DFT-LDA gives a Ti atom occupying a Sn lattice site (Ti(Sn)) in Ag2ZnSnS4 (silver zinc tin sulfide) (I-42m) (1 in 4) a substitution energy of -2.5 eV. r2SCAN+rVV10 predicts that a Pb atom occupying an In lattice site (Pb(In)) (site 1 of 6) in ordered In0.75Al0.25N (P3m1) (1 in 18) has a substitution energy of 2.2 eV. MACE-MPA-0 (machine-learned potential) gives Sr2PdTeO6 (C2/m) a G_Hill of 39.57 GPa, a Young's modulus E in the Hill approximation of 104.4 GPa and a VRH Poisson's ratio of 0.319. r2SCAN+D3(BJ) predicts that a two-dimensional (2D) nanosheet of ZrTi2Sn2Se10 (zirconium titanium tin selenide) (C2/m) (1 layer) has a computed minimum direct band gap of 0.560 eV. HSE12s gives a Ge atom occupying a Si lattice site (Ge(Si)) in CaLaGaSi (calcium lanthanum gallium silicide) (Amm2) (1 in 7) an electronic DOS in a window of about ±0.4 eV centered on the Fermi energy of 0.402 states/eV per atom. BLYP gives a film, in (010) orientation, of Ag2PdF4 (silver palladium fluoride) (about 9 Å thick (on the ordered crystal's own axes), with H for the outermost F) an E_vac − E_CBM of 4.8 eV. r2SCAN+rVV10 predicts that a Mn atom occupying a Sb lattice site (Mn(Sb)) (6-fold site) in Sb4Te3 (R-3m) (1 in 28) (remark: doubtful: the moment doesn't fit the electron count, so bands are partly filled on this k-mesh) has a total magnetization of the cell of 4.612 μB and a maximum local spin moment of 4.488 μB. rev-vdW-DF2 gives the (10-10) surface of Mg2Si (P-62m) (12.2 Å film) a WF of 3.8 eV. r²SCAN predicts that a film, in (110) orientation, of intermetallic CrRh4 (about 13 Å thick ({210} on the underlying cubic axes), with Ir for the outermost Rh) (remark: doubtful) has a WF of 4.9 eV. vdW-DF-C09 predicts that a sheet of KPb2C2O6F (P63/mmc) (1 layer) has an electron effective mass m* of 1.91 m0. r²SCAN gives the (10-10) facet of PbSnS2 (lead tin sulfide) (P-3m1) (11.9 Å film) (remark: doubtful: the cells may differ in a second way, such as a distortion that only some of them made, so their differences needn't come from the stated change) a VBM depth below vacuum of 5.0 eV. r2SCAN+D3(BJ) gives a two-dimensional (2D) nanosheet of Sn3TeSe8 (R-3m) (2 layers) an E_vac − E_CBM of 5.4 eV. TM predicts that a Zr atom occupying a vanadium lattice site (Zr(V)) in L12 VRh3 (1 in 8) (remark: doubtful: it includes the strain energy of another functional's geometry) has a substitution energy of -1.1 eV. GGA-PBEsol gives intermetallic Ru2Ir2Co (Immm) an electronic DOS in a window of about ±0.4 eV centered on the Fermi energy of 1.060 states/eV per atom, a spin polarization near EF of -2.25 % and a maximum local spin moment of 0.784 μB. OFR2 predicts that intermetallic Fe5CoPt4 (Pmmm) has a magnetization M of 1.7 μB/atom. HSE06+D3 gives a sheet of SbGaTe3 (P21/m) (1 layer) an average distance from each atom to its closest neighbor of 2.660 Å, a distance between the outermost atomic planes of 8.501 Å, a lattice parameter a of 4.233 Å and a lattice constant b of 6.837 Å.